formula, symmetry, case, theory, result
boron nitride, F-43m, "Fe_B, defect charge -1, total spin 2, point group approx. D2d", r²SCAN on HSE06 geometries, total boron spin population 0.18 electrons; total iron spin population 3.21 electrons; total nitrogen spin population 0.61 electrons
zircon-type hafnium orthosilicate, -, "H_i–B_Si, charge state +1, total spin 1/2, approximate point group C1", r²SCAN on HSE06 geometries, total boron spin population -0.02 electrons; total hydrogen spin population 0.00 electrons; total hafnium spin population -0.02 electrons; total oxygen spin population 1.04 electrons; total silicon spin population 0.00 electrons
4H-silicon carbide, -, "Cl_C–B_C, 4H polytype, q = -1, S = 1/2, C(h)–C(k) pair, ≈C1 point group", PBEsol on HSE06 geometries, total boron spin population 0.00 electrons; total carbon spin population 0.33 electrons; total chlorine spin population 0.02 electrons; total silicon spin population 0.65 electrons